Sc3Pt2 in P-3m1, (10-10) surface, 15.7 Å film by LDA -> electronic density of states near the Fermi level (within about 0.2 eV) 0.816 states/eV per atom
LuAlSi in Cmcm, (110) surface, 14.7 Å film by HISS+SOC -> electronic density of states near the Fermi level (within about 0.2 eV) 0.318 states/eV per atom
Nb2Au, (100) film, about 8 Å thick, with W for the outermost Nb by HSE06 (remark: doubtful: the average over energy may be far from the value at the Fermi level itself, and can even change the other way) -> electronic density of states near the Fermi level (within about 0.2 eV) 0.583 states/eV per atom
Mo3W2Ta3 in No. 71 by r2SCAN -> electronic density of states near the Fermi level (within about 0.2 eV) 0.448 states/eV per atom
RuCoCu2 in P4/mmm, (110) surface, 3.5 Å film by PBEsol+SOC -> electronic density of states near the Fermi level (within about 0.2 eV) 1.289 states/eV per atom, maximum site-projected spin moment 1.848 Bohr magnetons, maximum absolute local orbital moment 0.127 Bohr magnetons
NiFe2W in No. 119 by HSEsol -> electronic density of states near the Fermi level (within about 0.2 eV) 0.358 states/eV per atom, degree of spin polarisation around E_F -36.38 %, maximum site-projected spin moment 3.017 Bohr magnetons
Al3CuTi2 in No. 194, (10-10)-oriented surface, 8.9 Å film by r2SCAN -> electronic density of states near the Fermi level (within about 0.2 eV) 0.622 states/eV per atom, degree of spin polarisation around E_F -14.72 %, maximum site-projected spin moment 0.892 Bohr magnetons
AlMoSb, thin film exposing the (100) face, about 9 Å thick, with In for the outermost Al by LDA -> electronic density of states near the Fermi level (within about 0.2 eV) 0.715 states/eV per atom
PtCo4Ir2 in No. 44, (100)-oriented surface, 5.2 Å film by PBEsol -> electronic density of states near the Fermi level (within about 0.2 eV) 1.421 states/eV per atom, degree of spin polarisation around E_F -20.81 %, maximum site-projected spin moment 1.925 Bohr magnetons
Ga2Mn2Se5 in No. 164, isolated sheet, 1 layer by rVV10 (remark: not the ground state) -> electronic density of states near the Fermi level (within about 0.2 eV) 0.280 states/eV per atom, maximum site-projected spin moment 4.260 Bohr magnetons
Al3CoTi4 in No. 8 by PBEsol -> electronic density of states near the Fermi level (within about 0.2 eV) 0.954 states/eV per atom
IrV3 in No. 225, (110)-oriented surface, 8.4 Å film by r2SCAN -> electronic density of states near the Fermi level (within about 0.2 eV) 0.853 states/eV per atom